{"formula": "orthorhombic SnTi3", "xc": "r²SCAN", "root mean square Fermi velocity [10⁵ m/s]": 1.83}
{"formula": "BaPd2Bi2", "sg": "P4/nmm", "xc": "r²SCAN", "root mean square Fermi velocity [10⁵ m/s]": 5.15, "ratio of the second-smallest to the smallest plasma frequency": 2.6}
{"formula": "NiTiP", "sg": "Pnma", "xc": "r²SCAN", "root mean square Fermi velocity [10⁵ m/s]": 1.92}
{"formula": "YRuB2", "sg": "Pnma", "xc": "r²SCAN", "root mean square Fermi velocity [10⁵ m/s]": 1.81}
{"formula": "MoScC2", "sg": "P6_3/mmc", "xc": "r²SCAN", "root mean square Fermi velocity [10⁵ m/s]": 3.30}
{"formula": "GaTi2N", "sg": "P6_3/mmc", "xc": "r²SCAN", "root mean square Fermi velocity [10⁵ m/s]": 4.21, "ratio of the second-smallest to the smallest plasma frequency": 1.0}
{"formula": "TiP-type ZrAs", "xc": "r²SCAN", "root mean square Fermi velocity [10⁵ m/s]": 4.43}
{"formula": "AlCuNi2", "sg": "Fm-3m", "xc": "r²SCAN", "root mean square Fermi velocity [10⁵ m/s]": 5.68}
{"formula": "SrNiIn4", "sg": "Cmcm", "xc": "r²SCAN", "root mean square Fermi velocity [10⁵ m/s]": 7.65, "plasma energy ratio max(ħω_p)/min(ħω_p)": 1.50}
{"formula": "Ca2La3Ge3", "sg": "P63/mcm", "xc": "r²SCAN", "root mean square Fermi velocity [10⁵ m/s]": 3.43}
{"formula": "eta-carbide Mn3Mo3C", "xc": "r²SCAN", "root mean square Fermi velocity [10⁵ m/s]": 1.84, "ω_p²(majority spin) − ω_p²(minority spin) [eV²]": -0.5}
{"formula": "InAgSr6N2", "sg": "P-6m2", "xc": "r²SCAN", "root mean square Fermi velocity [10⁵ m/s]": 2.41}
{"formula": "AlNi2Lu2", "sg": "Immm", "xc": "r²SCAN", "root mean square Fermi velocity [10⁵ m/s]": 4.89}
{"formula": "CoTaB2", "sg": "Pnma", "xc": "r²SCAN", "root mean square Fermi velocity [10⁵ m/s]": 2.18}
{"formula": "SnNi2Zr2", "sg": "P4/mbm", "xc": "r²SCAN", "root mean square Fermi velocity [10⁵ m/s]": 4.39}
{"formula": "Nb8S", "sg": "Amm2", "xc": "r²SCAN", "root mean square Fermi velocity [10⁵ m/s]": 3.83, "plasma energy ratio max(ħω_p)/min(ħω_p)": 2.56}
{"formula": "Pd3Bi2S2", "sg": "C2/m", "xc": "r²SCAN", "root mean square Fermi velocity [10⁵ m/s]": 6.05, "ratio of the second-smallest to the smallest plasma frequency": 1.3}
{"formula": "Ti4AlN3", "sg": "P6_3/mmc", "xc": "r²SCAN", "root mean square Fermi velocity [10⁵ m/s]": 2.99}
{"formula": "mitrofanovite Pt3Te4", "sg": "R-3m", "xc": "r²SCAN", "root mean square Fermi velocity [10⁵ m/s]": 8.15, "average in-plane plasma frequency (r2SCAN) [eV]": 5.30}
{"formula": "tetragonal CuMnAs", "xc": "r²SCAN", "root mean square Fermi velocity [10⁵ m/s]": 4.58}
{"formula": "ZrGeSb", "sg": "P4/nmm", "xc": "r²SCAN", "root mean square Fermi velocity [10⁵ m/s]": 7.05, "plasma energy ratio max(ħω_p)/min(ħω_p)": 2.20}
{"formula": "Fe3Si", "sg": "Pm-3m", "xc": "r²SCAN", "root mean square Fermi velocity [10⁵ m/s]": 5.34, "ω_p²(majority spin) − ω_p²(minority spin) [eV²]": 18.7}
{"formula": "NbTaSe", "sg": "P4/nmm", "xc": "r²SCAN", "root mean square Fermi velocity [10⁵ m/s]": 3.56, "average in-plane plasma frequency (r2SCAN) [eV]": 3.39}
{"formula": "Ti4GaN3", "sg": "P6_3/mmc", "xc": "r²SCAN", "root mean square Fermi velocity [10⁵ m/s]": 2.88}